DFT results

DFT-r2SCAN predicts that cubic AuMoTi2 [No. 225] has a net magnetization of 0.00 μ_B/atom.
r2SCAN+rVV10 gives tetragonal Y5BTe4 [No. 87] a net magnetization of 0.00 μ_B/atom.
DFT-r2SCAN predicts that tetragonal In2SbAs [No. 115] has a net magnetization of 0.00 μ_B/atom.
r2SCAN+U predicts that orthorhombic MoO3 [No. 40] has a net magnetization of 0.00 μ_B/atom.
r2SCAN+U+rVV10 gives trirutile NiSb2O6 a net magnetization of 0.00 μ_B/atom.
PBE0 gives monoclinic Ti8NiCa3F40 [No. 8] (remark: the magnetic order is undecided) a net magnetization of 0.04 μ_B/atom.
DFT-HSE06 gives monoclinic V3ScO9 [No. 11] a net magnetization of 0.00 μ_B/atom.
OFR2 gives tetragonal Pd8Ta [No. 139] a net magnetization of 0.00 μ_B/atom.
DFT-r2SCAN predicts that cubic Hf3YO [No. 221] has a net magnetization of 0.00 μ_B/atom.
DFT-PBEsol predicts that hexagonal Zr2ScN [No. 194] (remark: the magnetic order is undecided) has a net magnetization of 0.08 μ_B/atom.
DFT-r2SCAN gives hexagonal Pd3Zr3Mg2 [No. 193] a net magnetization of 0.00 μ_B/atom.
r2SCAN+rVV10 predicts that monoclinic Zr2LiTe4 [No. 10] has a net magnetization of 0.00 μ_B/atom.